Calculated properties

Calculations on the surface step HCOOH* + F* → HCOO* + HF* on the (111) face of rhodium with rev-vdW-DF2 yield a O-H distance in the transition state (breaking bond) of 1.28 Å, a H-F distance in the transition state (forming bond) of 1.09 Å, a magnitude of the transition state's imaginary frequency (rigid slab) of 108 cm-1 and a net Bader charge on the adsorbate in the transition state of -0.63 e.